hexagonal AsCTa2 (P63/mmc) | r2SCAN | magnetic moment: 0.00 μB per atom
cubic Ba3CdTe4 (I-43m) | PBE | density: 5.81 g/cm³ | energy above competing phases: 96 meV/atom | cohesive energy: 3.39 eV/atom
monoclinic BeFLiO4S (Cc) | HSE06 | calculated least direct gap: 8.45 eV
orthorhombic CuLaO5SrTl (Aem2), double counting: following, kelvin: 600 | PBEsol+DMFT at 600 K | magnetic ions' share of the states at the poorer edge of the gap by DMFT, taken as 0 if there is no gap or a wide band sets it: 0.0 %
orthorhombic F4NaTm (Pmn21) | r2SCAN | density: 6.18 g/cm³
monoclinic AsLiMn3Te2 (P21/m) | r2SCAN | density: 4.68 g/cm³ | cohesive energy: 3.31 eV/atom
EuPdPt (Imma) | r2SCAN | formation energy: -0.91 eV per atom
orthorhombic NO3Tl (Pmmn) | HSE06 | calculated band gap: 4.11 eV